Computed values

formula, symmetry, system, functional, remark, result, measured
Hg2CdF8, "P-1, triclinic", -, r²SCAN+rVV10, -, field gradient Vzz (Hg) 13.7 ×10²¹ V/m²; field gradient's asymmetry (Hg) 0.24; quadrupole coupling size (Hg) 128 MHz; highest NQR line (Hg) 64.6 MHz, -
Ni3O(OH)4, "P-3m1, trigonal", -, r²SCAN+U+rVV10, -, Curie Weiss temperature -103 K, -
I-42d ZnSnP2(110) deposited on P-4m2 HgCdTe2(100) [zincblende (110)], -, -, r²SCAN+rVV10 with HSE06 band edges, this method missed its lab check, valence offset (film less substrate) -0.08 eV, -
CoPt2Zn, Cmmm, -, DFT-r2SCAN, -, field gradient's asymmetry (Co) 0.47; field gradient Vzz (Pt) 17.4 ×10²¹ V/m²; field gradient's asymmetry (Pt) 0.02, -
Ba3AlO4, "Pnma, orthorhombic", -, DFT-HSE06, -, calculated least direct gap 1.37 eV, -
UO2Cl2 (uranyl chloride), "Pnma, orthorhombic", -, DFT-r2SCAN, -, hole polaron mass 2.7 m_e, -
PbTi3O7, "P2_1/m, monoclinic", "Ti antisite on the Pb site, optimal growth conditions for forming the defect", r²SCAN with HSE06 band edges, further charges may be stable, formation energy with Fermi level in mid gap 0.08 eV, -
Pb2Bi2Se5, P-3m1, electrons, HSE06 + spin-orbit coupling, -, Seebeck coefficient at 900 K (doping 1e+18 per cm³) 11 μV/K, -
LaYAgAu, "Amm2, orthorhombic", -, DFT-r2SCAN, -, field gradient Vzz (Au) -18.5 ×10²¹ V/m²; field gradient's asymmetry (Au) 0.39; quadrupole coupling size (Au) 245 MHz; highest NQR line (Au) 126 MHz, -
Ba12MgAu6, "Im-3, cubic", -, DFT-r2SCAN, -, quadrupole coupling size (Mg) 0.841 MHz; highest NQR line (Mg) 0.251 MHz; field gradient Vzz (Au) 21.3 ×10²¹ V/m²; field gradient's asymmetry (Au) 0.65; quadrupole coupling size (Au) 282 MHz; highest NQR line (Au) 151 MHz, -
MoP on AlGaN2(000-1), -, -, DFT-r2SCAN, -, interface energy 1.82 J/m², -
Ba2Ca3Ga2, "C2/m, monoclinic", -, DFT-r2SCAN, -, field gradient Vzz (Ba) 4.93 ×10²¹ V/m²; field gradient's asymmetry (Ba) 0.71; quadrupole coupling size (Ba) 28.1 MHz; highest NQR line (Ba) 15.2 MHz; field gradient Vzz (Ga) -6.27 ×10²¹ V/m²; field gradient's asymmetry (Ga) 0.95, -
I4/mmm NbGa3(101) deposited on R3m Sb2TeSe2(0001), -, -, r²SCAN+rVV10 with HSE06 band edges, this method failed a lab check: a barrier's change between two metals on one substrate, electron barrier -0.06 eV; hole barrier 0.39 eV, -
SrPdPt2O6, Cmmm, -, DFT-r2SCAN, -, electron polaron mass 3.1 m_e, -
MnPd14Au, P4/mmm, -, DFT-r2SCAN, -, quadrupole coupling size (Au) 26.1 MHz; highest NQR line (Au) 13.1 MHz, -
W2SeS3, "Pm, monoclinic", Se vacancy, DFT-HSE06, -, transition level above valence band (0/-1) 1.04 eV; transition level below conduction band (0/-1) 0.50 eV, -
Ba2ZnSi2O7, "C2/c, monoclinic", "Pr on the Ba site, optimal growth conditions for forming the defect", r²SCAN with HSE06 band edges, further charges may be stable, formation energy with Fermi level at valence band top (charge +1) -2.88 eV, -
YFeCo3B, "P6/mmm, hexagonal", -, DFT-r2SCAN, "Frozen waves, with the older PAW data and other k-points and smearing, don't reproduce the mode at 39 cm⁻¹, so its frequency and any shift are doubtful", highest mode slope 5.9 cm-1/GPa; highest mode Gruneisen parameter 1.56; least Gruneisen parameter of modes from 50 cm-1 0.3, -
YPS4 (yttrium thiophosphate), "P-1, triclinic", -, r²SCAN+rVV10 and r²SCAN, -, hole polaron mass 2.3 m_e, -
Pnma PrScO3(001) on Fm-3m PbS(110), -, -, r²SCAN+rVV10 with HSE06 band edges, 4f levels left out; this method missed its lab check, conduction offset (film less substrate) 3.62 eV, -
Sm4GaSbS9, "Aea2, orthorhombic", r2SCAN-optimized structure, "r²SCAN+U, with Sm³⁺ and U = 5 eV", -, calculated band gap 1.08 eV, optical gap = 2.23 eV (orthorhombic)
Lu2Ti2O7, C2/m, holes, HSE06 + spin-orbit coupling, -, Seebeck coefficient at 300 K (doping 1e+18 per cm³) 653 μV/K; Seebeck coefficient at 300 K (doping 1e+19 per cm³) 455 μV/K; Seebeck coefficient at 300 K (doping 1e+20 per cm³) 267 μV/K; Seebeck coefficient at 300 K (doping 1e+21 per cm³) 118 μV/K, -
Mn3As, "I4/mmm, tetragonal", -, DFT-r2SCAN, -, states at the Fermi level per eV per atom of its element (Mn 3d) 0.52; states at the Fermi level per eV per atom of its element (As 4s) 0.046; states at the Fermi level per eV per atom of its element (As 4p) 0.11, -
Co2PdPtSi2, "P4mm, tetragonal", -, DFT-r2SCAN, -, elastic constant (C33) 325 GPa; elastic constant (C66) 110 GPa, -
monolayer PbI2 on Tl(0001), -, -, r²SCAN+rVV10 with HSE06 band edges, "this method failed a lab check: a barrier's change between two contacts, against spectra", electron barrier -0.546 eV, -
YBi(PO4)2, I-4m2, V on Y's site, r²SCAN with HSE06 band edges, further charges may be stable, transition level above valence band (-1/-4) 5.54 eV; transition level below conduction band (-1/-4) 0.70 eV, -
Ba12SrAu6, "Im-3, cubic", -, DFT-r2SCAN, -, field gradient Vzz (Au) 20.9 ×10²¹ V/m², -
LiHg3, "P6_3/mmc, hexagonal", -, DFT-r2SCAN, -, lowest plasmon 7.27 eV, -
V6ZnAl, "Amm2, orthorhombic", -, r²SCAN + spin-orbit coupling, -, magnetic anisotropy constant 0.030 MJ/m³; magnetic anisotropy energy 0.0052 meV per magnetic atom, -
MgHfPt, "P4/nmm, tetragonal", -, DFT-r2SCAN, -, quadrupole coupling size (Hf) 420 MHz; highest NQR line (Hf) 90.0 MHz; field gradient Vzz (Pt) -6.24 ×10²¹ V/m²; field gradient's asymmetry (Pt) 0.00, -
Sr6Al7O16F, "I-42d, tetragonal", "Fe on the Al site, lattice site 16e (0.02, 0.73, 0.39), growth environment where the defect forms most readily", r²SCAN with HSE06 band edges, -, formation energy with Fermi level at valence band top (charge +2) -1.49 eV; formation energy with Fermi level at valence band top (charge +1) -1.01 eV; formation energy with Fermi level at valence band top (charge 0) 0.55 eV, -
BaZn(CN2)2, "Pbca, orthorhombic", evaluated at temperature T = 300 K, DFT-r2SCAN, -, lattice thermal conductivity 1.9 W/(m K); isotopically pure lattice thermal conductivity 1.9 W/(m K); lattice thermal conductivity in 100 nm grains 1.4 W/(m K); lattice thermal diffusivity 1.0 mm²/s; heat capacity weighted anharmonic linewidth percent of frequency 2.9, -